Calculated properties

We ran r²SCAN on Ba₂Nb₂O₅ (#139) and found that its enthalpy of formation is -2.87 eV per atom.
We ran r²SCAN+rVV10 on CrBi₃As (#143) and found that its calculated density is 8.84 g cm⁻³, its E_hull (compound itself excluded from the hull) is 109 meV per atom, its cohesive energy (E_coh) is 2.95 eV per atom and its density of states at the Fermi energy is 0.30 per eV per atom.
When the (113) surface of Na7VO6 (P42/nnm) is calculated with r²SCAN, the ionisation energy is 3.07 eV.
We ran r²SCAN+rVV10 on Y₂BiO₅ (#2) and found that its net magnetic moment μ is 0.00 μ_B/atom.